Computed values

Task: estimate the r²SCAN result for the O_N substitutional defect at the Σ5 (310)[001] STGB in B1-type TiN (substituting for N 1.2 Å from the boundary plane, one solute atom per 0.57 nm²) (remark: not checked against measurements).
Answer: segregation energy relative to a substitutional site in bulk TiN (negative = favorable segregation) 0.20 eV